Computed values

Pt₅Ge (space group C2/m) / r²SCAN / Fermi-level DOS projected onto Pt 5d orbitals (per eV per Pt atom) 0.71 / Fermi-level DOS projected onto Ge 4s orbitals (per eV per Ge atom) 0.064 / Fermi-level DOS projected onto Ge 4p orbitals (per eV per Ge atom) 0.16